Calculated properties

formula & case & functional & d(Ge–Cl) for the bond broken by the reaction [Å] & Ge-Cl Mayer bond order (bond broken by the reaction) & d(Al–H) for the bond broken by the reaction [Å] & Al-H Mayer bond order (bond broken by the reaction) & Ge-H internuclear distance for the bond formed in going from reactants to products [Å] & Mayer bond index of the Ge-H bond that the reaction creates \\
\hline
prereaction complex for the ligand exchange GeH2Cl2(g) + AlH3(g) → GeH3Cl(g) + AlH2Cl(g) & total electron spin 0 & ωB97X-D3(BJ) & 2.20 & 0.82 & 1.61 & 0.82 & 2.52 & 0.12 \\